formula, symmetry, method, ΔH_f [eV per atom]
YRuGa₅, P4/mmm, MS2, -0.52
AgInP₂Se₅S, P1, BEEF-vdW, -0.25
Cs₂MgPbSe₄, I-42m, MS-B86bl, -0.88
In₄Al₄NAs₇, R3m, HSE, -0.39